First-principles data

Formula, Space group, Functional, Result
In6Y5, #71, r²SCAN, Y 4d contribution to N(EF) in states per eV per Y atom 1.01; In 5s contribution to N(EF) in states per eV per In atom 0.035; In 5p contribution to N(EF) in states per eV per In atom 0.24
CaPdZn3, Cmcm, r²SCAN, plasma energy ħω_p 4.49 eV; rms Fermi velocity ⟨v_F²⟩^(1/2) 5.97 ×10⁵ m/s; ρλ 16.0 ×10⁻¹⁶ Ω m²; lowest free-carrier plasma energy 3.87 eV; maximum plasma frequency 5.03 eV; electrical resistivity times electron mean free path (ρ·λ) for transport along the best axis 12.7 ×10⁻¹⁶ Ω m²